Simulation summary

[HSE06 on r²SCAN geometries] low-density a-InGaZnO4 (ρ = 5.24 g/cm³), In atom (bonded to 5 O at 2.03 to 2.29 Å), defect-free, quenched sample 1 (remark: such values missed their lab check, which had only other elements; a learned potential made the glass): quadrupole coupling constant C_Q of ¹¹⁵In = -233 MHz